{"formula": "surface step CH₃C(O)₂CHC(CH₂)O* + O* → CH₃C(O)₂CHC(CH)O* + OH* on the (101̄5) face of ruthenium", "xc": "r²SCAN+rVV10//rev-vdW-DF2", "remark": "not checked against measurements", "Δ_rE for separately adsorbed species [eV]": 0.89}
{"formula": "purple plague (AuAl₂)", "sg": "Fm3̄m, no. 225", "case": "Al interstitial (Alᵢ)", "xc": "RPBE", "remark": "the same calculation in r2SCAN missed its lab check on diffusion in compounds", "migration barrier E_m [eV]": 0.92, "activation energy for diffusion (formation + migration), stoichiometric crystal at 300 °C [eV]": 2.34}